Calculated properties

r2SCAN gives Nb2W5 (C2/m) a density of states within about 0.2 eV of the Fermi energy of 0.400 states/eV per atom.
LDA gives the (101̄0) facet of hexagonal Ni₂P (15.1 Å film) a density of states within about 0.2 eV of the Fermi energy of 0.580 states/eV per atom.
LDA predicts that the (010) facet of orthorhombic PdSn (6.0 Å film) has a density of states within about 0.2 eV of the Fermi energy of 0.553 states/eV per atom.
PBE gives a (100) film of VO2 (about 11 Å thick, with Se for the outermost O) a density of states within about 0.2 eV of the Fermi energy of 0.439 states/eV per atom, a DOS spin polarization near E_F of 75.06 % and a largest local magnetic moment (spin contribution) of 1.249 μB.
PBEsol predicts that the (0001) facet of CrSi2-type TaGe₂ (9.0 Å film) has a density of states within about 0.2 eV of the Fermi energy of 0.838 states/eV per atom.
revPBE predicts that a (11-20) film of AgCd (about 8 Å thick, with Zn for the outermost Ag) (remark: doubtful) has a density of states within about 0.2 eV of the Fermi energy of 0.324 states/eV per atom.
PBE predicts that a (010) film of TiAl₂ (about 12 Å thick, with Co for the outermost Al) has a density of states within about 0.2 eV of the Fermi energy of 0.922 states/eV per atom.
LDA predicts that a (110) film of CaAu₂Cd (about 7 Å thick, with Mg for the outermost Ca) (remark: doubtful) has a density of states within about 0.2 eV of the Fermi energy of 0.352 states/eV per atom.
MS2 predicts that the (100) surface of WGeSi (I4mm) (8.1 Å film) has a density of states within about 0.2 eV of the Fermi energy of 0.533 states/eV per atom.
PBEsol gives the (110) facet of PdAsSe (No. 198) (12.9 Å film) a density of states within about 0.2 eV of the Fermi energy of 0.402 states/eV per atom.
PBE predicts that LaNi2P2 (I4/mmm) has a density of states within about 0.2 eV of the Fermi energy of 0.393 states/eV per atom.
PBEsol predicts that Hf₂CH (No. 166) has a density of states within about 0.2 eV of the Fermi energy of 0.485 states/eV per atom and a mean carrier speed at the Fermi energy of 4.382 10⁵ m/s.
PBEsol predicts that the (010) surface of Mn3Pd2Au (Cmmm) (6.0 Å film) has a density of states within about 0.2 eV of the Fermi energy of 0.603 states/eV per atom, a DOS spin polarization near E_F of -41.87 % and a largest local magnetic moment (spin contribution) of 4.138 μB.
optB86b-vdW predicts that rhombohedral Bi (remark: doubtful) has a density of states within about 0.2 eV of the Fermi energy of 0.045 states/eV per atom.
r2SCAN gives the (001) facet of TiCu₂ (No. 63) (8.7 Å film) a density of states within about 0.2 eV of the Fermi energy of 0.619 states/eV per atom.
rev-vdW-DF2 predicts that a sheet of CuSnO₂ (No. 99) (2 layers) (remark: doubtful) has a density of states within about 0.2 eV of the Fermi energy of 0.326 states/eV per atom.
PBE gives the (110) facet of NbO (No. 221) (10.9 Å film) a density of states within about 0.2 eV of the Fermi energy of 0.547 states/eV per atom.
PBE gives the (001) facet of NbW₂ (No. 139) (4.8 Å film) a density of states within about 0.2 eV of the Fermi energy of 2.038 states/eV per atom.
PBEsol predicts that the (112̄0) facet of ordered W₀.₅Mo₀.₅N (No. 156) (4.4 Å film) has a density of states within about 0.2 eV of the Fermi energy of 0.478 states/eV per atom.
PBEsol gives the (112̄0) facet of HfMoN₂ (No. 187) (8.8 Å film) a density of states within about 0.2 eV of the Fermi energy of 0.444 states/eV per atom.
PBEsol predicts that the (112̄0) facet of NbSiC₂ (No. 160) (8.0 Å film) has a density of states within about 0.2 eV of the Fermi energy of 0.288 states/eV per atom.
PW91 predicts that LaAu (Cmcm) has a density of states within about 0.2 eV of the Fermi energy of 0.733 states/eV per atom and a mean carrier speed at the Fermi energy of 4.361 10⁵ m/s.
LDA predicts that the (010) facet of NiAsP (No. 29) (11.1 Å film) (remark: doubtful) has a density of states within about 0.2 eV of the Fermi energy of 0.150 states/eV per atom.
PBE+D3 predicts that the (010) facet of MgAl₅ (No. 12) (8.8 Å film) has a density of states within about 0.2 eV of the Fermi energy of 0.439 states/eV per atom.